YBi$_{2}$O$_{3}$Cl$_{3}$ (space group P2$_{1}$/m, no. 11) / r2SCAN+D4 / ε$_{s}$: 23.5
BiTeBr (space group P3m1, no. 156) / r2SCAN+D4 / ε$_{s}$: 24.5
BiHg$_{4}$Se$_{2}$Cl$_{5}$ (space group P2$_{1}$/c, no. 14) / r2SCAN+rVV10 / ε$_{s}$: 14.8
MgCdGeSe$_{4}$ (space group Pnma, no. 62) / r2SCAN / ε$_{s}$: 13.8
CsNaAu$_{2}$Te$_{2}$ (space group Ibam, no. 72) / r2SCAN / ε$_{s}$: 8.5
HfNI (space group P21/m) / r2SCAN+D4 / ε$_{s}$: 11.8
PrZr$_{3}$F$_{15}$ (space group R3m, no. 160) / r2SCAN / ε$_{s}$: 12.2
CuGaSi$_{2}$P$_{4}$ (space group Pmn2$_{1}$, no. 31) / r2SCAN / ε$_{s}$: 12.4
LiBi$_{2}$InTe$_{4}$ (space group R-3m, no. 166) / r2SCAN+rVV10 / ε$_{s}$: 168.5
β-ZnMoO$_{4}$ / r2SCAN+rVV10 / ε$_{s}$: 19.2 [experiment: ZnMoO4 (P-1): static permittivity 8.67 (ceramic, microwave frequency)]
LiBO2 (space group Pca21) / r2SCAN / ε$_{s}$: 5.8
TlLuSe$_{2}$ (space group R-3m, no. 166) / r2SCAN+rVV10 / ε$_{s}$: 21.3
CsYO2 (space group I-42d) / r2SCAN / ε$_{s}$: 10.1
Cd$_{3}$Si$_{6}$P$_{8}$ (space group P4$_{3}$32, no. 212) / r2SCAN+rVV10 / ε$_{s}$: 13.7
SbSeBr (space group Pnma) / r2SCAN+rVV10 / ε$_{s}$: 66.0
NaTlBa2Te4 (space group I-42m) / r2SCAN / ε$_{s}$: 16.5